Calculations on monoclinic Mn<sub>2</sub>Hf<sub>3</sub>Si<sub>4</sub> [C2/m] with r²SCAN yield an elastic stiffness C11 of 183 GPa, an elastic stiffness C12 of 118 GPa, an elastic stiffness C13 of 60.7 GPa, an elastic stiffness C22 of 219 GPa, an elastic stiffness C23 of 78.7 GPa and an elastic stiffness C33 of 292 GPa.
With r²SCAN, we obtain for monoclinic W<sub>2</sub>V<sub>2</sub>Nb<sub>3</sub> [C2/m] an unscreened Drude plasma frequency ħω_p of 6.20 eV, a minimum principal-axis bare plasma energy ħω_p,min of 5.02 eV, a lowest-energy plasmon of 22.38 eV, a plasmonic quality factor −ε<sub>1</sub>/ε<sub>2</sub> at 633 nm of 0.11, a solar absorptivity of the opaque material of 34 % and a daylight transmittance of a 10 nm film of 18 %.
With r²SCAN, we obtain for tetragonal Ga<sub>3</sub>Ti<sub>5</sub> [I4/mcm] a logarithmic derivative of the magnetic moment with respect to volume of 0.98 and a bulk modulus under hydrostatic loading of 123 GPa.
Calculations on BaSrCrO4 [P21/m] with HSE yield a calculated lowest direct bandgap of 3.57 eV.
Calculations on orthorhombic NbRb<sub>3</sub>Po<sub>2</sub>Se<sub>2</sub> [Fmm2] with r2SCAN+rVV10 yield an electron mass parallel to the b-axis of 0.66 m_e, a m<sub>e</sub>* along a of 1.3 m_e and an electron mass parallel to the c-axis of 1.9 m_e.
With r²SCAN, we obtain for Sr2Pt5Si4 [Fmmm] an absorption cross section per particle volume (C<sub>abs</sub>/V) for a small sphere immersed in water, 400 to 700 nm of 21 μm²/μm³ and an absorption cross section per particle volume (C<sub>abs</sub>/V) for a small sphere immersed in water, 700 to 1350 nm of 6.7 μm²/μm³.
With r²SCAN, we obtain for tetragonal ZnBaH<sub>4</sub> [I4<sub>1</sub>/amd] a m<sub>h</sub> (∥ ab) of 0.63 m_e and a m*<sub>h</sub>,∥c of 1.0 m_e.
Calculations on triclinic Co<sub>4</sub>TeO<sub>8</sub> [P-1] with r2SCAN+U yield a convex hull distance ΔE<sub>hull</sub> of 136 meV atom⁻¹, a density of 5.42 g/cm^3 and a formation energy per atom including spin-orbit coupling of -1.144 eV atom⁻¹.
With r2SCAN+U shifted to the HSE06 gap, we obtain for triclinic Mg<sub>3</sub>Fe<sub>3</sub>P<sub>4</sub>O<sub>16</sub> [P1] a zero-frequency electronic refractive index of 1.62, an optical permittivity ε<sub>opt</sub> of 2.63, an index of refraction n for 589 nm light of 1.64, a birefringence in the long-wavelength limit of 0.027, a birefringence at a wavelength of 589 nm of 0.029 and an Abbe coefficient of 58.
With r2SCAN shifted to the HSE06 gap, we obtain for cubic Sc<sub>2</sub>CdS<sub>4</sub> [Fd-3m] a zero-frequency electronic refractive index of 2.48, an optical permittivity ε<sub>opt</sub> of 6.17, an index of refraction n for 589 nm light of 2.69, a threshold energy for direct absorption of 1 per micrometer of 2.16 eV, a calculated onset–gap separation (E<sub>onset</sub> − E<sub>gap</sub>) of 0.19 eV and a threshold energy for direct absorption of 10 per micrometer of 3.55 eV.
Calculations on the 121Sb Mössbauer spectrum of rhombohedral AlCdSbPo [R3m] with r2SCAN+rVV10 yield a Sb Mössbauer isomer shift with respect to InSb of 1.17 mm/s, an antimony nuclear quadrupole coupling e²Qq of 1.54 mm/s, an electric field gradient (EFG) V<sub>zz</sub> at antimony nuclei of -3.51 ×10²¹ V/m² and an electric field gradient asymmetry η at the antimony nucleus of 0.00.
Calculations on cubic RuLu [Pm-3m] with r²SCAN yield a CIELAB lightness of 69, a CIE 1976 a* coordinate of -4, a CIE b* of 4 and a CIELAB chroma C* of 5.
With HSE, we obtain for orthorhombic MnLiF<sub>5</sub> [Pmmn] a size of the largest magnetic moment inside any manganese atomic sphere of 2.47 μ_B.
With r²SCAN, we obtain for ScMgHf2 [P4mm] a N_3d(E<sub>F</sub>) of Sc in states/(eV·Sc atom) of 0.92 and a N_5d(E<sub>F</sub>) of Hf in states/(eV·Hf atom) of 0.67.
Calculations on PuHCl [R-3m] with HSE yield a calculated lowest direct bandgap of 1.56 eV.
Calculations on trigonal AlMn<sub>2</sub>O<sub>6</sub> [P-31m] with r2SCAN+U yield a density of 4.75 g/cm^3.
With r²SCAN, we obtain for tetragonal PtPd<sub>4</sub>FeP [P4/mmm] a compression modulus of 195 GPa.
With r2SCAN+rVV10, we obtain for C25H30Cl2FeN6O8 [P1] an electric field gradient (EFG) V<sub>zz</sub> at iron nuclei of 1.94 ×10²¹ V/m² and an electric field gradient asymmetry η at the iron nucleus of 0.83.
With HSE, we obtain for Ca4NiO6 [R-3c] a calculated lowest direct bandgap of 3.03 eV and a calculated E<sub>g</sub> (with SOC) of 3.03 eV.
Calculations on Sc3CF3 [R-3] with r2SCAN+rVV10 yield a ρλ along the worst axis of 149 ×10⁻¹⁶ Ω m².
With r2SCAN+U+rVV10 shifted to the HSE06 gap, we obtain for CrIrBr6 [C2] a refractive index at 589 nm nearly normal to the ab plane of 2.33, a b-axis refractive index at 589 nm of 2.51 and a n (λ = 589 nm, E at 3° to a) of 2.52.
With r²SCAN, we obtain for NbB2 [I41/amd] a ρλ along the worst axis of 7.04 ×10⁻¹⁶ Ω m².
Calculations on orthorhombic RhSr<sub>2</sub> [Pnma] with r²SCAN yield an average QTAIM charge of Sr of 1.13 e and an average QTAIM charge of Rh of -2.26 e.
With r²SCAN, we obtain for tetragonal HgPd<sub>5</sub>Se [P4/mmm] a volume per atom of 16.6 Å³ per atom.
Calculations on CsLiGd2O4 [Cmcm] with r²SCAN yield a rigidity modulus of 48.1 GPa, an elastic modulus (E) of 123 GPa, a lateral contraction ratio ν of 0.28, a density of 6.82 g/cm^3, a bulk modulus under hydrostatic loading of 92.7 GPa and a universal anisotropy index A^U of 0.48.
With r2SCAN+rVV10, we obtain for orthorhombic ZrGeTeSe<sub>3</sub> [Cmc2<sub>1</sub>] a linear pressure coefficient of E<sub>g</sub> of -102 meV/GPa, a calculated band-gap deformation potential dE_g/d ln V of 2.32 eV, a calculated change in the smallest direct energy gap per unit volumetric strain of 2.56 eV and a bulk modulus under hydrostatic loading of 22.6 GPa.
With r2SCAN shifted to the HSE06 gap, we obtain for monoclinic IrCsO<sub>4</sub> [C2/c] a b-axis refractive index at 589 nm of 2.02, a refractive index along the c axis at 589 nm of 2.27 and a RI (589 nm, ⊥ bc plane) of 2.49.
Calculations on monoclinic KSF<sub>5</sub> [Cc] with r²SCAN yield an electron effective mass of 6.20 m_e.
Calculations on La2MgPd5 [I4mm] with r²SCAN yield an imaginary part of the dielectric constant due to interband transitions at 3 eV of 12 and an imaginary part of the dielectric constant due to interband transitions at 5 eV of 9.6.
With r²SCAN, we obtain for ZrRu6P4 [P-6m2] a compression modulus of 263 GPa.
With r²SCAN, we obtain for monoclinic thulium pentaphosphide [P2<sub>1</sub>/m] an electron effective mass of 0.48 m_e.
With r2SCAN+U, we obtain for goethite (iron oxyhydroxide) [Pnma] a B/G of 1.73, a longitudinal wave velocity of 7.16 km s⁻¹, a shear sound velocity of 4.09 km s⁻¹, a mean acoustic wave velocity of 4.55 km s⁻¹, a Debye characteristic temperature of 658 K and a minimum phonon thermal conductivity of 2.0 W m-1 K-1.